DFT results

## B2 Be2 O7 Th1 (space group Pnma, no. 62)
r²SCAN results
magnetic moment per atom: 0.00 μ_B/atom

## Mg1 Pt2 Sc1 (space group Fm3̄m, no. 225)
GGA-PBEsol results
magnetic moment per atom: 0.00 μ_B/atom

## Ag2 O4 Sn1 Zn1 (space group Pna2₁, no. 33)
r²SCAN+rVV10 results
magnetic moment per atom: 0.00 μ_B/atom

## TiMo2B4 (space group Immm)
r²SCAN results
magnetic moment per atom: 0.00 μ_B/atom

## In2 Li1 O6 Sb1 (space group R3, no. 146)
r²SCAN results
magnetic moment per atom: 0.00 μ_B/atom

## SrMgIn3 (space group I-4m2)
r²SCAN results
magnetic moment per atom: 0.00 μ_B/atom

## Cs1 Ga1 O2 (space group Cmc2₁, no. 36)
r²SCAN results
magnetic moment per atom: 0.00 μ_B/atom

## Ba2 Bi4 Zn3 (space group P4mm, no. 99)
r²SCAN+rVV10 results
magnetic moment per atom: 0.00 μ_B/atom

## In1 N1 Ti2 (space group P6₃/mmc, no. 194)
r²SCAN results
magnetic moment per atom: 0.00 μ_B/atom

## YC (space group C2/m)
r²SCAN+rVV10 results
magnetic moment per atom: 0.00 μ_B/atom

## Sr2 Zn3 (space group Cmcm, no. 63)
GGA-PBEsol results
magnetic moment per atom: 0.00 μ_B/atom

## ZrTiGeO6 (space group P312)
r²SCAN results
magnetic moment per atom: 0.00 μ_B/atom

## Ag1 Bi1 Rb2 (space group Cmcm, no. 63)
r²SCAN results
magnetic moment per atom: 0.00 μ_B/atom

## Cd2 I1 Sr2 (space group P6₃/mmc, no. 194)
r²SCAN+rVV10 results
magnetic moment per atom: 0.00 μ_B/atom

## Ir2 S4 Zn1 (space group Fd3̄m, no. 227)
r²SCAN+rVV10 results
magnetic moment per atom: 0.00 μ_B/atom

## KAlTe2 (space group I4/mcm)
r²SCAN+rVV10 results
magnetic moment per atom: 0.00 μ_B/atom

## Be1 F2 (space group P6/m, no. 175)
r²SCAN+rVV10 results
magnetic moment per atom: 0.00 μ_B/atom

## Ho9 O28 Ta1 Ti6 (space group R3̄m, no. 166)
r²SCAN results
remark: 4f moments left out
magnetic moment per atom: 0.00 μ_B/atom

## NaZnP (space group Pnma)
HSE06 results
magnetic moment per atom: 0.00 μ_B/atom

## Ba1 F4 O1 Ti1 (space group Pbcm, no. 57)
r²SCAN results
magnetic moment per atom: 0.00 μ_B/atom

## F2 O3 Si2 (space group Cc, no. 9)
r²SCAN+rVV10 results
magnetic moment per atom: 0.00 μ_B/atom

## Os2 Pt1 (space group R3̄m, no. 166)
r²SCAN results
magnetic moment per atom: 0.00 μ_B/atom

## Ba2 H4 Rh1 (space group I4/mmm, no. 139)
r²SCAN+rVV10 results
remark: the magnetic order is undecided
magnetic moment per atom: 0.05 μ_B/atom

## Cs1 P2 (space group Cmcm, no. 63)
r²SCAN+rVV10 results
magnetic moment per atom: 0.00 μ_B/atom

## Cs2CeCl6 (space group Fm-3m)
r²SCAN+rVV10 results
magnetic moment per atom: 0.00 μ_B/atom

## BN (space group F-43m)
r²SCAN+D4 results
magnetic moment per atom: 0.00 μ_B/atom

## Li3 N1 Na1 (space group P3m1, no. 156)
r²SCAN+rVV10 results
magnetic moment per atom: 0.00 μ_B/atom

## Ca1 H6 Li1 Pd2 (space group Fm3̄m, no. 225)
GGA-PBEsol results
magnetic moment per atom: 0.00 μ_B/atom

## Ca1 O3 Os1 (space group Cmcm, no. 63)
r²SCAN results
magnetic moment per atom: 0.00 μ_B/atom

## La4Hf3O12 (space group R-3)
r²SCAN results
magnetic moment per atom: 0.00 μ_B/atom

## Ba3InS4Cl (space group I4/mcm)
r²SCAN+rVV10 results
magnetic moment per atom: 0.00 μ_B/atom

## Ti3RhH4 (space group P4/mmm)
r²SCAN results
magnetic moment per atom: 0.00 μ_B/atom